Calculated properties

Cu_Ag[0] (site 1 of 3) in Ag3CuIn8 (space group P422) (24-atom cell, from the pure elements) was studied in r2SCAN+SOC (remark: doubtful: it includes the strain energy of another functional's geometry), where its defect formation enthalpy ΔH_f equals 0.03 eV.